At the HSE06 level, a two-dimensional crystal of ordered WTe$_{1.25}$Se$_{0.75}$ (remark: doubtful: it includes the strain energy of another functional's geometry) shows an energy of mixing from WTe2 and WSe2 as such sheets of -0.293 meV/atom.
According to Stillinger-Weber (force field), a two-dimensional crystal of ordered WTe$_{0.25}$Se$_{1.75}$ (remark: doubtful: the cell and its end members may not have kept one structure) has an energy of mixing from WTe2 and WSe2 as such sheets of 11.39 meV/atom.